Crystal, Symmetry, Theory, Electron effective mass [m_0]
ThW2O8, P-3m1, r²SCAN, 1.72
LaBi3O4I4, Amm2, r²SCAN, 0.30